First-principles data

| Formula | Symmetry | System | Theory | Remark | Result |
|---|---|---|---|---|---|
| Mo1 O12 W3 | I4mm | +2.4% uniaxial strain along [100], other dimensions held | GW (G0W0 from r2SCAN) | doubtful | extinction coefficient κ (λ = 589 nm) 0.316 |
| Ag1 Bi4 Cu2 | R-3m | - | r²SCAN | - | lattice parameter a 4.529 Å; c-axis lattice parameter 29.15 Å; crystal density 10.30 g/cm3; mean nearest-neighbour (NN) spacing 2.803 Å; shortest Bi nearest-neighbour distance 2.830 Å; largest Bi–ligand distance in the first coordination shell 3.484 Å |